Computed values

GaAl2P3 (Cmc21) / HSE06 / calculated direct gap Eg,dir 2.588 eV
KZnP, (11-20) film, about 8 Å thick, with Cs for the outermost K / PBEsol+D3(BJ) / ionisation energy 3.04 eV
LaAu3In4 (P4/mmm, #123), Pt-on-Au substitution (5-fold site), substituted fraction x = 1/12 / PET-OMat-S (machine-learned potential) / substitution energy E_sub -0.53 eV
HfTaSSe3 (Pm, #6) / TM / electronic density of states near the Fermi level (within about 0.2 eV) 0.355 states/eV per atom
orthorhombic SrSnO3 (Pnma, #62), Mg-on-Sr substitution, substituted fraction x = 1/8 / MGGAC / calculated widest band gap in the vicinity of the Fermi level 3.140 eV / calculated energy gap between occupied and unoccupied states 3.140 eV [experiment: SrSnO3 (Pnma): optical gap = 3.88 eV (298 K, direct allowed, undoped sample, UV-visible absorption)]
hexagonal ZrO (P-62m, #189), Ir-on-Zr substitution (6-fold site), substituted fraction x = 1/27 / r2SCAN / electronic density of states near the Fermi level (within about 0.4 eV) 0.136 states/eV per atom
La3Al2Sn2 (Immm, #71) / PBEsol / volume 28.2 Å3/atom
NbFe4B2, (100)-cut slab, about 8 Å thick, orientation given in the ordered crystal's axes, with osmium in place of the outermost iron / PBEsol+DMFT / long-time d-shell moment in the paramagnet (maximum over sites) 0.481 Bohr magnetons / instantaneous d-shell moment (maximum over sites) 1.820 Bohr magnetons / mass enhancement m*/m 1.307
SrIn2I4(100) (C2/m, #12), 6.1-Å-thick slab / PET-MAD-S 1.6 (machine-learned potential) / specific surface energy 0.05 J/m2
Al5NP3As (Imm2, #44) / TASK (remark: doubtful) / conduction-band effective mass 0.47 m_0
In3GaAsSb3 (R3m), (11-20) surface, 6.7 Å film / HSE06 (remark: doubtful: it includes the strain energy of another functional's geometry) / specific surface energy 0.47 J/m2
Hf3GeO8 (I-42m, #121) / HSE06 / calculated widest band gap in the vicinity of the Fermi level 6.367 eV / calculated energy gap between occupied and unoccupied states 6.367 eV
Zr3Rh2PdIn3 (P-62m) / r2SCAN / E_form -0.74 eV per atom
Y3RhNi(110) (P2_1/m, #11), 13.7-Å-thick slab / r2SCAN / work function Φ 2.85 eV
RuNi4 (Immm, #71) / PBEsol / electronic density of states near the Fermi level (within about 0.2 eV) 1.563 states/eV per atom
Ta2W3Si10 (C2/m, #12) / HSE06 (remark: doubtful: it includes the strain energy of another functional's geometry) / E_form -0.39 eV per atom
Sb6S4Te5 (Cm, #8), ultrathin sheet, 2-layer stack / r2SCAN+D3(BJ) / conduction-band effective mass 0.19 m_0
La5Co2Te (Fmmm, #69), Se-on-Te substitution, substituted fraction x = 1/4 / PBEsol / electronic density of states near the Fermi level (within about 0.4 eV) 1.070 states/eV per atom
Mn2FePtNiPd7 (Cm, #8) / HSE06 / magnetic moment 1.28 μB/atom
MgScAu2Si2(11-20) (P-6m2, #187), 6.3-Å-thick slab / HSE06 / work function Φ 4.28 eV
Co2ZnGe (P4/mmm, #123), Pd-on-Co substitution, substituted fraction x = 1/16 / PBEsol / spin polarization ratio near the Fermi energy 0.69 % / total spin moment per cell 0.268 Bohr magnetons / largest on-site spin moment 0.198 Bohr magnetons
Au5Ag2 (C2/c, #15) / EAM (force field) (remark: without LO-TO splitting) / highest phonon wavenumber at q = 0 (without LO–TO splitting) 153 cm⁻¹
SbBO3, P-on-Sb substitution in a sheet, substituted fraction x = 1/6 / r2SCAN / substitution energy E_sub -0.24 eV
Mg3IrCu(110) (Cmcm, #63), 8.6-Å-thick slab / r2SCAN+SOC (remark: doubtful: it includes the strain energy of another functional's geometry) / specific surface energy 1.25 J/m2